Q: What does DFT-r2SCAN give for the (110) surface of Sc5SiS4 (space group I4/m) (17.5 Å film)?
A: The mean nearest-neighbour distance is 2.563 Å, the z_max − z_min of the slab's atomic positions is 16.71 Å and the shortest interatomic distance is 2.426 Å.

Task: estimate the DFT-r2SCAN result for Ag1 Pd1 Sr2 (110) (space group #123) (t_film = 5.3 Å).
Answer: mean nearest-neighbour distance 2.989 Å, z_max − z_min of the slab's atomic positions 3.017 Å and shortest interatomic distance 2.944 Å

Q: What does DFT-r2SCAN give for In3 Yb1 (111) (space group #221) (t_film = 7.9 Å)?
A: The mean nearest-neighbour distance is 3.233 Å and the shortest interatomic distance is 3.214 Å.

Task: estimate the DFT-PBEsol result for a (110)-oriented film of Mo1 Nb1 (thickness ~9 Å, W replacing the outermost Nb atoms).
Answer: mean nearest-neighbour distance 2.644 Å, vertical height h between the lowest and highest atoms 6.547 Å and first-neighbor distance from a substitutional site to the film's host atoms 2.628 Å

Q: What does DFT-r2SCAN give for Co1 Ge2 In3 Sc3 (10-10) (space group #189) (t_film = 18.2 Å)?
A: The mean nearest-neighbour distance is 2.706 Å, the z_max − z_min of the slab's atomic positions is 16.61 Å and the shortest interatomic distance is 2.598 Å.

Q: What does r2SCAN+D3(BJ) give for an isolated sheet of Hf5 S1 Se9 (space group #8) (layer count 2)?
A: The mean nearest-neighbour distance is 2.635 Å, the vertical height h between the lowest and highest atoms is 9.377 Å and the mean interlayer distance is 6.202 Å.

Q: What does DFT-r2SCAN give for Cr1 Fe1 Sb4 (110) (space group #10) (t_film = 11.1 Å)?
A: The mean nearest-neighbour distance is 2.614 Å, the z_max − z_min of the slab's atomic positions is 10.04 Å and the shortest interatomic distance is 2.549 Å.

Task: estimate the DFT-r2SCAN result for Ba1 Ca2 Ga2 Zn2 (11-20) (space group #166) (t_film = 11.4 Å).
Answer: mean nearest-neighbour distance 2.806 Å, z_max − z_min of the slab's atomic positions 9.612 Å and shortest interatomic distance 2.480 Å

Q: What does DFT-r2SCAN give for N5 Ti2 Zr3 (110) (space group #139) (t_film = 8.9 Å)?
A: The mean nearest-neighbour distance is 2.115 Å, the z_max − z_min of the slab's atomic positions is 6.837 Å and the shortest interatomic distance is 1.978 Å.

Task: estimate the DFT-r2SCAN result for Cu1 Ga3 La1 (100) (space group #107) (t_film = 4.2 Å).
Answer: mean nearest-neighbour distance 2.621 Å, z_max − z_min of the slab's atomic positions 2.375 Å and shortest interatomic distance 2.481 Å

Task: estimate the DFT-r2SCAN result for the (110) surface of Rh4Cu (space group I4/m) (12.6 Å film).
Answer: mean nearest-neighbour distance 2.577 Å, z_max − z_min of the slab's atomic positions 11.40 Å and shortest interatomic distance 2.514 Å

Task: estimate the DFT-PBEsol result for Au5 In2 (001) (space group #15) (t_film = 11.3 Å).
Answer: mean nearest-neighbour distance 2.781 Å, z_max − z_min of the slab's atomic positions 10.05 Å and shortest interatomic distance 2.732 Å

Q: What does DFT-r2SCAN give for Ba1 Ca2 Mg1 (110) (space group #123) (t_film = 8.3 Å)?
A: The mean nearest-neighbour distance is 3.563 Å, the z_max − z_min of the slab's atomic positions is 6.507 Å and the shortest interatomic distance is 3.320 Å.

Task: estimate the DFT-r2SCAN result for Pb4 Se2 Sn1 Te3 (010) (space group #12) (t_film = 4.4 Å).
Answer: mean nearest-neighbour distance 2.912 Å, z_max − z_min of the slab's atomic positions 2.466 Å and shortest interatomic distance 2.745 Å

Q: What does DFT-r2SCAN give for Au1 Ca1 In2 (010) (space group #63) (t_film = 10.8 Å)?
A: The mean nearest-neighbour distance is 2.901 Å, the z_max − z_min of the slab's atomic positions is 8.846 Å and the shortest interatomic distance is 2.809 Å.

Task: estimate the DFT-r2SCAN result for Ag1 Ba2 O4 (001) (space group #139) (t_film = 19.3 Å).
Answer: mean nearest-neighbour distance 2.232 Å, z_max − z_min of the slab's atomic positions 17.12 Å and shortest interatomic distance 2.031 Å

Q: What does DFT-PBEsol give for the (10-10) surface of MnAl6Si2 (space group P-62m) (17.7 Å film)?
A: The mean nearest-neighbour distance is 2.495 Å, the z_max − z_min of the slab's atomic positions is 15.87 Å and the shortest interatomic distance is 2.416 Å.

Q: What does DFT-r2SCAN give for Ag1 Hf1 Zr1 (110) (space group #123) (t_film = 4.5 Å)?
A: The mean nearest-neighbour distance is 2.874 Å, the z_max − z_min of the slab's atomic positions is 2.954 Å and the shortest interatomic distance is 2.857 Å.

Task: estimate the DFT-r2SCAN result for stannite CuZn2InS4 (100) (space group #121) (t_film = 13.6 Å).
Answer: mean nearest-neighbour distance 2.324 Å, z_max − z_min of the slab's atomic positions 13.40 Å and shortest interatomic distance 2.157 Å

Q: What does DFT-PBEsol give for Eu1 K1 Na1 Nb1 O5 (100) (space group #129) (t_film = 11.3 Å)?
A: The mean nearest-neighbour distance is 2.080 Å, the z_max − z_min of the slab's atomic positions is 12.04 Å and the shortest interatomic distance is 1.820 Å.

Task: estimate the DFT-r2SCAN result for the (001) surface of ZrCoGa2 (space group Cmcm) (9.5 Å film).
Answer: mean nearest-neighbour distance 2.481 Å, z_max − z_min of the slab's atomic positions 8.781 Å and shortest interatomic distance 2.400 Å

Q: What does DFT-r2SCAN give for the (110) surface of V2AuS4 (space group Imm2) (9.2 Å film)?
A: The mean nearest-neighbour distance is 2.277 Å, the z_max − z_min of the slab's atomic positions is 8.331 Å and the shortest interatomic distance is 2.141 Å.

Task: estimate the DFT-HSE06 result for barium thioaluminate (100) (space group #125) (t_film = 3.8 Å).
Answer: mean nearest-neighbour distance 2.394 Å, z_max − z_min of the slab's atomic positions 2.206 Å and shortest interatomic distance 2.262 Å

Task: estimate the DFT-HSE06 result for As2 Cs2 In2 O1 (010) (space group #12) (t_film = 4.3 Å).
Answer: mean nearest-neighbour distance 2.471 Å, z_max − z_min of the slab's atomic positions 4.084 Å and shortest interatomic distance 2.051 Å